Calculated properties

[r2SCAN meta-GGA] Li₂TeS [Cm] (remark: doubtful: the cell and its end members may not have kept one structure): ΔH_mix relative to LiS (P-1) and LiTe (P-1) = 37.80 meV per atom